First-principles data

cubic Y3AsSe3 (Pm-3m, cubic)
functional: r2SCAN
shear modulus of elasticity: 47 GPa
E-modulus: 115 GPa

rhombohedral Zr6CN3(20-25) slab (R3, rhombohedral)
functional: r2SCAN
E_surf: 2.2 J/m2

Hf9NiGe4 (I4/mcm)
functional: a learned potential, on a structure that the potential relaxed and DFT didn't
V_MLIP (MLIP-relaxed geometry, not DFT-relaxed): 18.83 A^3/atom
energy of formation ΔEf from a machine-learned interatomic potential at the geometry optimized with that potential rather than DFT: -0.587 eV atom⁻¹
MLP-predicted formation energy with respect to competing phases for a structure relaxed by the MLP only, without DFT: 106 meV atom⁻¹

cubic Al2Ir4Nb3Sb3(100) slab (P-43m, cubic)
functional: r2SCAN+rVV10
E_surf: 2.4 J/m2

triclinic UB6O12 (P-1, triclinic)
functional: r2SCAN
degree of elongation of the equilibrium particle shape: 1.34
fraction of the Wulff shape covered by the predominant {hkl} family: 82 %

rhombohedral Ba2TiO6Te(10-14) slab (R3, rhombohedral)
functional: r2SCAN
E_surf: 0.5 J/m2

orthorhombic AuK2As (Cmcm, orthorhombic)
functional: HSE06
calculated electronic band gap: 1.5 eV

tetragonal Au3W8Ti4 (I4/mmm, tetragonal)
functional: r2SCAN, quasi-harmonic to first order
direction-averaged linear expansion coefficient αL(300 K) computed with the r2SCAN functional: 6.8 ppm/K
r2SCAN average linear TEC in the range 300–1000 K: 7.1 ppm/K
average Grüneisen parameter at 300 K (r2SCAN): 1.84
thermal pressure coefficient αK_T at 300 K calculated with r²SCAN: 4.50 MPa/K

cubic CuPt6IrSi4(111) slab (P-43m, cubic)
functional: r2SCAN
remark: on the IrPt3 side of (111), next to Ir
kinetic barrier to dissociative adsorption of CH4 gas with the r2SCAN meta-GGA: 0.25 eV
r2SCAN CH4* dissociation barrier: 0.41 eV
ETS for CH4 dissociation in r2SCAN: 0.25 eV
E_ads(dissociated CH4, adjacent fragments, r2SCAN): -0.15 eV

monoclinic Sc2O2Te (P2_1/m, monoclinic)
functional: r2SCAN+rVV10
mean atomic volume: 17 A^3/atom

monoclinic Sn3HfO8 (P2/c, monoclinic)
functional: r2SCAN
magnetization M: 0.0 μB per atom

Ba15GdMgSc15O40 (P1), (101) surface
functional: r2SCAN
E_surf: 1.0 J/m2

rutile germanium(IV) oxide(110) slab (P4_2/mnm, tetragonal)
functional: r2SCAN
E_surf: 1.2 J/m2

tetragonal Co2ScP2 (I4/mmm, tetragonal)
functional: r2SCAN
heat of formation: -1.0 eV atom⁻¹

X1-erbium oxyorthosilicate
functional: r2SCAN
remark: 4f levels left out
calculated electronic band gap: 5.5 eV

orthorhombic InScTe3 (Pnma, orthorhombic)
functional: r2SCAN
magnetization M: 0.0 μB per atom